Computed values

Formula  Symmetry  Case  Method  Result  measured
eta-MgZn2 (10-10)  P63/mmc  -  r2SCAN+rVV10  specific surface energy 1.08 J m-2  -
Zr40Si10N19Cl  Cm  no spin  r2SCAN  density ρ 6.46 g cm⁻³; cohesion energy 6.62 eV atom⁻¹; density of states at the Fermi level 0.427 per eV per atom  -
orthorhombic BaV6O11  Cmcm  -  r2SCAN+U  cell volume per atom 10.9 Å³/atom  -
rhombohedral ZnAlSbS  R3m  -  r2SCAN+rVV10  modulus of rigidity 31 GPa; Young's modulus 80 GPa  -
triclinic MnIn24Si11S36  P1  -  HSE06  theoretical smallest valence-to-conduction band separation at the same k-point 1.33 eV  -
monoclinic Ti2FeRu3Rh2B2  P2/m  -  r2SCAN  cell volume per atom 12.4 Å³/atom  -
copper aluminate spinel  -  -  r2SCAN  E_form -2.51 eV atom⁻¹  formation enthalpy = -1823 kJ/mol (298 K)
orthorhombic GdMg2Co (041)  Cmcm  -  r2SCAN  specific surface energy 1.02 J m-2  -
triclinic BaSr11Co6Si12O42  P1  -  r2SCAN+U  density ρ 4.06 g cm⁻³; E_hull (compound itself excluded from the hull) 1 meV/atom  -
cubic Sr3V5O12  Ia-3d  -  r2SCAN  magnetization M 0.35 μB/atom  -
Fe3Co4Ge2  P-3m1  -  r2SCAN, from the Fermi surface  mean plasma frequency 5.57 eV  -
monoclinic Lu12TaSb3O28 (201)  C2/m  -  r2SCAN  specific surface energy 1.20 J m-2  -
orthorhombic PrMgSn (210)  Pnma  -  BEEF-vdW, on RPBE's structures  adsorption energy ΔE_H calculated with the BEEF-vdW functional -0.46 eV; BEEF-vdW adsorption energy of CO -0.72 eV; BEEF-vdW adsorption energy of H relative to that of CO 0.26 eV  -
BiAl7Si16O42(O2)3  P1  -  r2SCAN+rVV10  compression modulus 60 GPa  -
orthorhombic TiMoN2  Pmmn  O in dilute solid solution  r2SCAN  ΔH_sol(O on N site) -2.35 eV; solution energy of O on the N site at saturation 1.24 eV; O_N defect relaxation volume ΔV_rel 0.9 Å^3  -
orthorhombic Tc2Co3Al  Cmmm  -  r2SCAN  magnetization M 1.23 μB/atom  -
tetragonal LaZn3Si  I4mm  -  r2SCAN  cell volume per atom 18.7 Å³/atom  -
rhombohedral Pd3Te8 (11-20)  R-3  -  r2SCAN  specific surface energy 0.32 J m-2  -
double perovskite Mn2FeReO6  -  -  r2SCAN  density ρ 7.13 g cm⁻³; E_hull (compound itself excluded from the hull) 98 meV/atom; cohesion energy 5.32 eV atom⁻¹; density of states at the Fermi level 0.30 per eV per atom  -
orthorhombic Nb3Be3Ga2  Cmcm  -  r2SCAN  modulus of rigidity 121 GPa; Young's modulus 291 GPa  -
monoclinic Nd2BC  C2/m  -  vdW-DF3-opt2  density ρ 6.11 g cm⁻³; E_hull (compound itself excluded from the hull) 2 meV/atom; density of states at the Fermi level 0.60 per eV per atom  -
trigonal NaIrSe2  P-3m1  -  r2SCAN+rVV10  cell volume per atom 20.2 Å³/atom  -
Sr3Ga4O9  P-1  neutral O vacancy  r2SCAN  total magnetic moment difference (cell with one vacancy minus perfect cell) 0.00 μB  -
orthorhombic rubidium chromate  Pnma  -  r2SCAN+rVV10  compression modulus 32 GPa  -